DFT results

r2SCAN meta-GGA predicts that interstitial C in V2N (P-31m) (under 1 bar each of CH4 and H2, if no compound forms) (remark: not checked against measurements; the lowest interstitial has a host atom off its site, which may take a high barrier to reach; in the undisturbed crystal it would dissolve less, bind to vacancies more strongly and perhaps move faster; beyond the dilute limit, so only a formal value) has a base-10 logarithm of the solid solubility of carbon at 400 °C in atoms per matrix atom of -1.4 and a base-10 logarithm of the solid solubility of carbon at 800 °C in atoms per matrix atom of 1.3.